Computed values

compound & space group & system & method & remark & result \\
\hline
Ti$_{3}$NbCo$_{8}$Al$_{4}$ & #221 & - & rSCAN & - & net magnetic moment 0.31 μB per atom \\
Au$_{4}$Cu & #139 & - & EAM (force field) & - & bulk modulus 178 GPa \\
Y$_{4}$SnN$_{2}$S & #187 & point defect Se$_{\mathrm{S}}$, substitution level 1/4 & MACE-MPA-0 (machine-learned potential) & - & substitution energy 0.58 eV \\
TaMoS$_{3}$Se & #160 & neutral point defect V$_{\mathrm{Se}}$, supercell size: 24 atoms, reference: pure elements & SevenNet-l3i5 (machine-learned potential) & doubtful: it includes the strain energy of another functional's geometry & formation energy 2.20 eV \\
MgY$_{3}$Pd$_{2}$CuAl$_{2}$ & #38 & - & rMS-RPBEl & - & density of states within about 0.4 eV of the Fermi level 0.620 states/eV per atom \\
Zr$_{3}$TiSe$_{8}$ & #166 & - & HSE06+D3 & - & volume 25.9 Å³ per atom \\
θ-Al$_{2}$O$_{3}$ & #12 & point defect Er$_{\mathrm{Al}}$ (4-fold site), substitution level 1/24 & r²SCAN & - & net spin moment of the cell 3 μB; largest spin moment on one atom 2.931 μB \\
Sr$_{2}$Mg$_{4}$Sn$_{3}$Bi & #115 & neutral point defect V$_{\mathrm{Sn}}$ (5-fold site), calculated in a cell of 30 atoms & optB88-vdW & doubtful & density of states within about 0.4 eV of the Fermi level 0.301 states/eV per atom \\
Pt$_{2}$NiCu$_{5}$ & #160 & (11$\bar{2}$0) facet, 5.3-Å-thick slab & r²SCAN & - & mean distance to the nearest neighbour 2.447 Å; distance between the film's outermost nuclei 4.077 Å; shortest distance between two atoms 2.402 Å \\
TiCrAlC & #187 & (11$\bar{2}$0) facet, 4.4-Å-thick slab & GGA-PBEsol & - & work function 3.72 eV \\
KNa$_{2}$YBrCl$_{5}$ & #1 & - & HSE & - & energy of mixing from KNa2YCl6 and KNa2YBr6 in the R3 structure -0.784 meV/atom \\
YHfCo4 & F-43m & La substituting for Y, 1 in 4 & r²SCAN & doubtful: two programs disagree under PBEsol & density of states within about 0.4 eV of the Fermi level 0.763 states/eV per atom; net spin moment of the cell 14.48 μB; largest spin moment on one atom 1.270 μB \\